- barium silver zinc fluoride (BaAg$_{2}$ZnF$_{8}$) (space group P-1, triclinic), T = 300 K: r²SCAN median v$_{g}$ (heat carriers, highest-κ direction) 1.6 km/s, median heat-carrier lifetime in the most thermally conductive direction 5.0 ps
- gold phosphide (AuP) (space group Imma, orthorhombic), T = 600 K: r²SCAN median velocity of phonons carrying heat along the worst-conducting direction 1.2 km/s, median lifetime of heat-carrying phonons along the direction of lowest thermal conductivity 21 ps
- 3R-zirconium(II) chloride, T = 600 K: r2SCAN+rVV10 median v$_{g}$ (heat carriers, highest-κ direction) 2.8 km/s, median heat-carrier lifetime in the most thermally conductive direction 8.2 ps
- indium(II) selenide (InSe) (space group Pnnm, orthorhombic), T = 300 K: r2SCAN+rVV10 median v$_{g}$ (heat carriers, highest-κ direction) 1.4 km/s, median heat-carrier lifetime in the most thermally conductive direction 26 ps
- germanium(II) sulfide (GeS) (space group P2$_{1}$/m, monoclinic), T = 300 K: r2SCAN+rVV10 median velocity of phonons carrying heat along the worst-conducting direction 1.4 km/s, median lifetime of heat-carrying phonons along the direction of lowest thermal conductivity 22 ps
- BaCrAsO$_{6}$ (space group P312, trigonal), T = 600 K: r2SCAN+U median velocity of phonons carrying heat along the worst-conducting direction 2.3 km/s, median lifetime of heat-carrying phonons along the direction of lowest thermal conductivity 5.9 ps
- GdZnAsO (space group P4/nmm), at 300 K: r²SCAN median velocity of phonons carrying heat along the worst-conducting direction 1.8 km/s, median lifetime of heat-carrying phonons along the direction of lowest thermal conductivity 36 ps
- Ca$_{2}$ZnSbAs (space group P2$_{1}$/m, monoclinic), T = 300 K: r2SCAN+rVV10 median v$_{g}$ (heat carriers, highest-κ direction) 1.8 km/s, median heat-carrier lifetime in the most thermally conductive direction 8.6 ps
- CmHBr2 (space group P63/mmc), at 600 K: r2SCAN+rVV10 median velocity of phonons carrying heat along the worst-conducting direction 1.0 km/s, median lifetime of heat-carrying phonons along the direction of lowest thermal conductivity 26 ps
- niobium oxydibromide (NbOBr$_{2}$) (space group C2, monoclinic), T = 600 K: r2SCAN+rVV10 median v$_{g}$ (heat carriers, highest-κ direction) 5.3 km/s, median heat-carrier lifetime in the most thermally conductive direction 0.86 ps
- CmHCl2 (space group R3m), at 300 K: r2SCAN+rVV10 median v$_{g}$ (heat carriers, highest-κ direction) 2.0 km/s, median heat-carrier lifetime in the most thermally conductive direction 15 ps
- Li$_{2}$Sn(OH)$_{6}$·2H$_{2}$O (space group P2$_{1}$/c, monoclinic), T = 300 K: r2SCAN+rVV10 median v$_{g}$ (heat carriers, highest-κ direction) 2.5 km/s, median heat-carrier lifetime in the most thermally conductive direction 12 ps
- Sr$_{2}$Ca$_{2}$SbAsO (space group I4mm, tetragonal), T = 300 K: r2SCAN+rVV10 median v$_{g}$ (heat carriers, highest-κ direction) 1.9 km/s, median heat-carrier lifetime in the most thermally conductive direction 10 ps
- Nb2O5 (space group P21/m), at 300 K: r2SCAN+rVV10 median v$_{g}$ (heat carriers, highest-κ direction) 2.9 km/s, median heat-carrier lifetime in the most thermally conductive direction 4.5 ps
- rubidium erbium oxide (RbErO$_{2}$) (space group R-3m, rhombohedral), T = 600 K: r²SCAN median velocity of phonons carrying heat along the worst-conducting direction 1.6 km/s, median lifetime of heat-carrying phonons along the direction of lowest thermal conductivity 5.4 ps
- Ti$_{2}$O(PO$_{4}$)$_{2}$ (space group C2/m, monoclinic), T = 300 K: r²SCAN median v$_{g}$ (heat carriers, highest-κ direction) 3.1 km/s, median heat-carrier lifetime in the most thermally conductive direction 2.8 ps